| Formula | Space group | System | Theory | Remark | Result |
|---|---|---|---|---|---|
| Nb2Cr3Mo4 | P-3m1 | - | DFT-PBEsol | - | atomic volume 14.4 Å3/atom |
| lutetium copper oxide (LuCuO$_{2}$) | R$\bar{3}$m, #166 | -0.8% [1$\bar{1}$00] uniaxial strain | TASK | - | calculated bandgap 3.24 eV |
| niobium vanadium sulfide (Nb$_{3}$VS$_{10}$) | Pm, #6 | - | DFT (LDA) | doubtful: the gap is so narrow that the bands may be crossed or inverted | calculated bandgap 0.14 eV |
| intermetallic Ir$_{2}$HgGa | Fm$\bar{3}$m, #225 | - | DFT-PBEsol | - | index of refraction at 193 nm 2.233; imaginary refractive index (193 nm) 2.484 |